Simulation summary

Task: estimate the transition-state theory on PBEsol with r²SCAN+rVV10's prefactor result for an isolated Ir adatom at an W-alloyed A-type step edge on Ir(111) (W in alternate edge sites) (remark: the same calculation in r2SCAN+rVV10 missed its lab check on barriers; the added element's arrangement is assumed).
Answer: hopping rate per path for step descent at 25 °C 68000 s⁻¹, hopping rate per path for step descent at 100 °C 2.2e+06 s⁻¹, hopping rate per path for step descent at 250 °C 1.2e+08 s⁻¹ and hopping rate per path for step descent at 400 °C 1e+09 s⁻¹

Task: estimate the transition-state theory on RPBE with r²SCAN+rVV10's prefactor result for a single Cu adatom at an A step (with a square microfacet), with Zn in every second site of its edge, of Cu(111) (remark: the same calculation in r2SCAN+rVV10 missed its lab check on barriers; the added element's arrangement is assumed).
Answer: hopping rate per path for step descent at 25 °C 70000 s⁻¹, hopping rate per path for step descent at 100 °C 2.3e+06 s⁻¹, hopping rate per path for step descent at 250 °C 1.2e+08 s⁻¹ and hopping rate per path for step descent at 400 °C 1.1e+09 s⁻¹